Simulation summary

compound  symmetry  system  functional  remark  result
bcc Ta  -  substitutional Hf dopant (Hf_Ta)  r²SCAN  the same calculation in PBEsol missed its lab check  elastic dipole P, with Pij = P δij (positive for expansion of the host) 4.3 eV
cubic BAs  F-43m  Be-for-B substitution (Be_B), lowest-energy configuration for each charge state  HSE  not checked against measurements  principal value of the isotropic elastic dipole tensor, P, for q = -1 and EF = E_VBM (positive = expansive) 4.9 eV